{"formula": "bare (0001) surface of α-Al2O3", "case": "surface Al atom (bonded to 5 O; 0.7 Å below the adsorbate-free surface's top heavy atom) beside reacted SiF2 (split into Si (on O) and 2 × F (on Al)), coverage = 0.73/nm2", "xc": "PBEsol ΔSCF on r2SCAN+rVV10 geometries", "remark": "its lab check passed, but had no case like this; its calibration, in a metal, may not carry over; other products may be lower", "Al 2p3/2 XPS peak position on a binding-energy scale zeroed at the adsorbate-free surface's vacuum level and calibrated with one measured line [eV]": 78.58}